Computed values

Compound; Space group; System; Theory; Remark; Result
Cd3MgZn2Se5Te; Cm; +2.25% shear strain between [100] and [010]; GGA-PBEsol; -; electron band mass 0.08 m0
InB3N4; Imm2, #44; -; rev-vdW-DF2; -; volume per atom 11.4 Å^3/atom
Hf2Zr2S5Se3; Pm, #6; applied [100]–[010] shear of +3%; rev-vdW-DF2; -; electron band mass 0.41 m0
SnTiVN4; Cmc21; -; r²SCAN; -; "mass density 6.335 g/cm³; average nearest-neighbor distance ⟨dNN⟩ 2.002 angstrom; a-axis length 2.910 angstrom; b-axis lattice constant 9.632 angstrom; length of lattice vector c 10.23 angstrom; average nearest-neighbor distance at the 6-coordinate Sn site 2.215 angstrom"
Pt3Co2; Cmmm, #65; -; GGA-PBEsol; -; formation energy per atom -0.03 eV per atom
CaSb2RuO6; R3, #146; -; GGA-PBEsol; -; "electronic density of states near the Fermi level (within about 0.2 eV) 0.426 states/eV per atom; spin polarisation in the vicinity of the Fermi level -93.58 %; largest local magnetic moment (spin contribution) 1.101 μ_B"
Fe2PtAgNi4; P4/mmm, #123; -; HSE; -; calculated energy gap 0.00 eV
Sn8S4SeTe3; C2/m, #12; [001] axis strained by +2%, remaining dimensions unchanged; HSE; -; calculated energy gap 0.00 eV
GeSb2S4; I-4m2, #119; constrained to the GeSb2Se4 lattice; GGA-PBEsol; -; calculated energy gap 0.00 eV
Sr2Bi2O7; C2/m, #12; -; HSE; -; "calculated min. direct gap 2.730 eV; 50th-percentile optical transition energy 8.375 eV"
Pb3S2Se; C2/c, #15; -; HSE; -; calculated min. direct gap 0.743 eV
VAu2; Cmcm, #63; -1.5% (001) biaxial strain, out-of-plane dimension fixed; PET-OMat-S (machine-learned potential); doubtful; "E_strain 8.082 meV/atom; mean in-plane stress σ∥ (positive = tensile) -5.481 GPa"
Si2GeSn; Pmm2, #25; (001) biaxial strain, ε = +1.5%; GFN1-xTB (tight binding); without LO-TO splitting; ω_max(Γ) 446 cm-1
NbW2MoTe8; P3m1, #156; -; rVV10; -; lowest Γ-point phonon frequency excluding acoustic modes (imaginary reported as negative) 14.96 cm-1
C6H14P4O4Te2; P-1, #2; -; rVV10; without LO-TO splitting; ω_max(Γ) 3092 cm-1
Al4TeSe5; C2, #5; -; evGW0@PBEsol; -; "strong-absorption edge at α = 10 × 10⁴ cm⁻¹ 3.197 eV; optical reflectivity at a wavelength of 589 nm 29.46 %; optical constant n at 589 nm 3.372; imaginary part of the refractive index at 589 nm 0.092; optical constant n at 193 nm 2.603; imaginary part of the refractive index at 193 nm 2.781"
Kr; P6_3/mmc, #194; -; r²SCAN+D3(BJ); -; "hole eff. mass (directional harmonic avg.) 2.256 m0; G_Hill 1.90 GPa; Hill-averaged Young's modulus 4.75 GPa; C11 5.89 GPa; C12 2.21 GPa"
Ni2SSe; P-4m2; -; GGA-PBEsol; -; "electronic density of states near the Fermi level (within about 0.2 eV) 0.519 states/eV per atom; Fermi-surface average of vF 1.922 10⁵ m/s"
YFe2S6; P-31m, #162; -; DFT-LDA; -; "electronic density of states near the Fermi level (within about 0.2 eV) 0.568 states/eV per atom; largest local magnetic moment (spin contribution) 0.000 μ_B"
BaSrSTe; R3m, #160; -; MS1; -; formation energy per atom -2.07 eV per atom
Cs4CrS4; I-42m, #121; -; HSE; -; largest local magnetic moment (spin contribution) 2.149 μ_B
Ir2Ga5; C2/c; -; OFR2; -; calculated energy gap 0.00 eV
Ba2ZrPdO6; Fm-3m, #225; -; MACE-MPA-0 (machine-learned potential); -; volume per atom 14.4 Å^3/atom
VCu3; P6_3/mmc, #194; -; GGA-PBEsol; -; volume per atom 12.1 Å^3/atom